Computed values

Cs2F5KOZr in I4mm
functional: HSE
bulk modulus B0: 32 GPa

OSc2Sn in P6_3/mmc
functional: MACE-MPA-0 (machine-learned potential)
bulk modulus B0: 93 GPa

CuV2 in Fmmm
functional: SG4
bulk modulus B0: 183 GPa

AgAl3Bi2Se2 in P-4m2
functional: PET-OMat-S (machine-learned potential)
bulk modulus B0: 43 GPa